Simulation summary

r2SCAN+SOC run on CsNaCd2Sb2 in P-3m1 finished: DOS within ~0.4 eV of E_F = 0.074 states/eV per atom
MACE-MPA-0 (machine-learned potential) run on Mn2Sn3Pb in Fmm2 finished: G_VRH = 28.79 GPa, Hill-averaged Young's modulus = 71.52 GPa, highest Γ-point phonon frequency of the simulation cell = 152.8 cm-1, energy relative to the composition-weighted average of MnSn2 and MnPb2 in their I4/mcm forms = 22.18 meV per atom, isotropic Poisson ratio (VRH) = 0.242, polycrystalline longitudinal elastic wave velocity v_l = 3.126 km/s
vdW-DF2 run on Cd5ZnS4Se2 in Cm, neutral Cd vacancy (site 4 of 5), 24-atom cell, from the pure elements (remark: doubtful: it includes the strain energy of another functional's geometry) finished: E_form = 2.83 eV
GGA-PBEsol run on Y3Au4Si4 in Immm, substitutional Ag on the Au site (Ag_Au) (3-fold site), Ag doping level: 25% finished: DOS within ~0.4 eV of E_F = 0.394 states/eV per atom
GGA-PBEsol run on ordered BaMg0.25Cd0.75 in Im-3m finished: enthalpy of formation = -0.24 eV/atom
GGA-PBEsol run on Rh3Sn in P63/mmc, neutral Sn on the Rh site (Sn_Rh), calculated in a cell of 24 atoms finished: DOS within ~0.4 eV of E_F = 0.804 states/eV per atom
r²SCAN run on Cd4HgS3Se2 in R3m, (010) surface plane, 6.3 Å slab finished: surface formation energy = 0.40 J/m²
HSE06 run on KLuO2 in R-3m, neutral O vacancy, 28-atom cell, from the pure elements (remark: doubtful: it includes the strain energy of another functional's geometry) finished: E_form = 6.80 eV
MS-PBEl run on Ti4Co in I4/m, substitutional Fe on the Co site (Fe_Co), 1 out of 5 finished: DOS within ~0.4 eV of E_F = 1.231 states/eV per atom
GGA-PBEsol run on TiVInC in P63mc, neutral missing C atom (Va_C), calculated in a cell of 32 atoms finished: DOS within ~0.4 eV of E_F = 0.660 states/eV per atom, near-E_F spin polarization = 2.47 %, total spin moment m_s of the cell = 2.465 μ_B, maximum site-projected spin moment = 0.530 μ_B
PET-OMAD-S (machine-learned potential) run on HfZrBiSb in P-3m1, (11-20) surface plane, 6.2 Å slab finished: surface formation energy = 1.20 J/m²
r2SCAN+SOC run on TaRuB in Pmma, substitutional Hf on the Ta site (Hf_Ta) (11-fold site), 1 out of 12 (remark: doubtful: the cells may differ in a second way, such as a distortion that only some of them made, so their differences needn't come from the stated change) finished: DOS within ~0.4 eV of E_F = 0.437 states/eV per atom
r2SCAN+rVV10 run on NbV4Mn5 in P4/mmm, (101) surface plane, 11.3 Å slab finished: DOS within ~0.2 eV of E_F = 0.650 states/eV per atom
HSE06 run on ordered Ga0.625Al0.375As in P-4m2, substitutional Si on the As site (Si_As) (next to 1 Al and 3 Ga), 1 out of 32 (remark: doubtful: the k-mesh, or the interpolation on it, may be too coarse) finished: calculated largest energy gap near the Fermi level = 1.647 eV
OFR2 run on TaOsSb in F-43m (remark: doubtful: it includes the strain energy of another functional's geometry) finished: enthalpy of formation = -0.31 eV/atom
r²SCAN run on La2BiS in R-3m, substitutional Sr on the La site (Sr_La), 1 out of 14 finished: cell parameter a = 4.454 Å, c = 21.75 Å, average nearest-neighbor distance at the 6-coordinate dopant site = 3.179 Å, volume change per atom = 0.598 %